DFT results

Formula	Symmetry	Case	Method	V_LDA [Å³ per atom]	E_f (LDA) [eV/atom]
La2NiGaSi2	Imm2	compare: mixture	DFT-LDA	20.29	-0.759